Calculated properties

- low-density a-InGaZnO₄ model with ρ = 5.24 g·cm⁻³, O atom (bonded to 1 Ga and 2 Zn; 3.44 Å from the defect) at an O vacancy (charge +2; the missing O was bonded to 1 In, 1 Ga and 1 Zn; nearest metals Ga at 2.1 Å, In at 2.4 Å, Zn at 2.4 Å, Zn at 2.8 Å and In at 3.2 Å): LAK on r²SCAN geometries (remark: such values missed their lab check; a learned potential made the glass) ¹⁷O quadrupolar coupling constant C_Q 3.83 MHz